Q: What does r2SCAN give for SnCdCu2Te2S2 (Fmm2, No. 42)?
A: The V/N is 25.5 Å3/atom.

Q: What does PBEsol+SOC give for Mo2TiReTe8 (Pmm2, No. 25)?
A: The theoretical band-gap energy is 0.00 eV.

Task: estimate the HSE06 result for Mn6CoMg3O16 (P3m1, No. 156) (remark: not the ground state).
Answer: V/N 10.1 Å3/atom

Q: What does HISS+SOC give for Sc2AlN3 (Cmcm)?
A: The electron effective mass is 0.35 m_e.

Q: What does PBEsol give for NbWMo2 (F-43m)?
A: The density of states within about 0.2 eV of the Fermi energy is 0.475 states/eV per atom, the Fermi-surface average of vF is 7.287 10⁵ m/s, the polycrystalline shear modulus in the Voigt-Reuss-Hill approximation is 117.8 GPa, the Young's modulus E in the Hill approximation is 308.0 GPa, the elastic tensor component C11 is 470.6 GPa and the elastic tensor component C12 is 164.6 GPa.

Task: estimate the PBEsol result for TiCdGa2 (P4/mmm).
Answer: elastic-constant Debye temperature TD 350.7 K

Q: What does MACE-MPA-0+D3(BJ) (machine-learned potential) give for InAlB2PAs3 (Cm, No. 8)?
A: The V/N is 18.4 Å3/atom.

Q: What does r2SCAN give for InFrO2 (I-42d, No. 122)?
A: The V/N is 21.9 Å3/atom.

Task: estimate the PBEsol result for RbAsS2 (Cc, No. 9) (-1% (010) biaxial strain).
Answer: V/N 30.9 Å3/atom

Task: estimate the MACE-MPA-0 (machine-learned potential) result for BiNi6Sb (Cmmm, No. 65).
Answer: incompressibility 145 GPa

Q: What does PET-OMat-S (machine-learned potential) give for AlIn5N3P3 (P3m1, No. 156) ([0001], [1-100] shear strain component = +1.8%)?
A: The E_strained − E_unstrained is 0.597 meV atom⁻¹ and the stress in shear is 0.542 GPa.

Q: What does PBEsol give for SnGe7Si4 (P1, No. 1) (+0.8% (001) biaxial strain)?
A: The lowest zone-centre optic mode frequency (negative when imaginary) is 60.33 1/cm.

Task: estimate the r2SCAN result for Mo2Si2C (P6_3/mmc, No. 194).
Answer: mass per unit volume 6.199 g/cm³, average distance from each atom to its closest neighbor 2.203 Å, lattice parameter a 3.122 Å, lattice parameter c 16.50 Å and mean distance d_avg of the 10 nearest atoms from the Si site 2.875 Å

Q: What does r2SCAN give for ZrMoN2 (P312)?
A: The mass per unit volume is 8.053 g/cm³, the average distance from each atom to its closest neighbor is 2.222 Å, the lattice parameter a is 5.146 Å, the lattice parameter c is 5.804 Å and the mean distance d_avg of the 6 nearest atoms from the Zr site is 2.273 Å.

Q: What does r2SCAN give for ZnV4C2P (P-6m2, No. 187) (fixed V4AlC2P cell)?
A: The density of states within about 0.2 eV of the Fermi energy is 0.468 states/eV per atom.

Q: What does r2SCAN+rVV10 give for antiperovskite Mn3AgN (Pm-3m) (remark: not the ground state)?
A: The magnetization M is 2.18 μ_B/atom.

Q: What does optB88-vdW give for ZnBaO2 (P3_121, No. 152) (-1% axial strain in the [1-100] direction)?
A: The theoretical smallest direct gap is 2.376 eV.

Task: estimate the r2SCAN result for K2SeI4 (I4/mmm) (+1.12% shear strain between [001] and [110]).
Answer: average distance from each atom to its closest neighbor 3.064 Å, shortest Se–neighbor distance in the first coordination shell 2.823 Å and maximum distance from Se to its first-shell neighbors 2.823 Å

Q: What does PET-OMat-S (machine-learned potential) give for Rh2CoTi3 (P4/mmm, No. 123)?
A: The V/N is 14.4 Å3/atom.

Task: estimate the HSEsol result for YLaCd4 (F-43m, No. 216) (fixed Mg4LaY cell).
Answer: lowest zone-centre optic mode frequency (negative when imaginary) 54.84 1/cm

Task: estimate the r2SCAN result for In2GaTe3 (P-3m1) (-2% biaxial strain in the (0001) plane).
Answer: ε⊥ (normal to the (0001) plane) 1.845 %

Q: What does r2SCAN give for Mg3RbCs2H9 (R-3m, No. 166) (-3% axial strain in the [11-20] direction) (remark: without LO-TO splitting)?
A: The highest Γ-point phonon frequency is 1291 1/cm.

Q: What does HSE06 give for WV (Fd-3m, No. 227) (+1.5% (111) biaxial strain)?
A: The density of states within about 0.2 eV of the Fermi energy is 0.690 states/eV per atom, the Fermi-surface average of vF is 6.392 10⁵ m/s, the E_strained − E_unstrained is -0.520 meV atom⁻¹ and the ⟨σ∥⟩ (tension positive) is 1.998 GPa.

Q: What does LDA give for SnPb5Te6 (C2/m, No. 12) (remark: doubtful: it includes the strain energy of another functional's geometry)?
A: The ΔEf is -0.31 eV/atom.